Simulation summary

- tetragonal AuTiZr₂ (space group P4/mmm, #123), (100) biaxial strain, ε = +0.8%: optB86b-vdW mean atomic volume 19.8 Å³ per atom
- KNa2PO3S (space group Cm): MACE-MPA-0 (machine-learned potential) G_VRH 19.64 GPa, E_VRH 50.02 GPa, Poisson's ratio ν_H in the Hill approximation 0.273, longitudinal sound velocity v_l (polycrystalline) 5.160 km/s, transverse sound velocity v_t of the polycrystalline aggregate 2.881 km/s, Debye temperature from elastic constants 369.9 K